At the DFT (LDA) level, the (111) surface of Ir3Rh in Pm-3m (13.2 Å slab) shows a work function φ of 5.68 eV.
According to hybrid DFT (HSE06), the (11-20) surface of YbPt2B in P6222 (6.2 Å slab) has a work function φ of 3.88 eV.
According to hybrid DFT (HSE06), the (010) surface of Ta6W5Mo in Immm (20.4 Å slab) has a work function φ of 4.96 eV.
According to hybrid DFT (HSE06), the (100) surface of BaPdSn3 in I4mm (7.3 Å film) (remark: doubtful) has a work function φ of 3.71 eV.
At the DFT (LDA) level, the (100) surface of V2HfMoO8 in Cmm2 (9.8 Å film) shows a work function φ of 5.18 eV.
At the hybrid DFT (HSE06) level, a (001) slab of MgCu4P2 (around 9 Å in thickness, indices relative to the ordered structure's axes, outermost Mg exchanged for Ca) shows a work function φ of 4.34 eV.
At the r²SCAN+rVV10 level, the (010) surface of orthorhombic MnCoGe (7.4 Å slab) shows a work function φ of 4.79 eV.
According to vdW-DF3-opt1, the (100) surface of YCo2BGe in I4mm (5.6 Å slab) has a work function φ of 4.33 eV.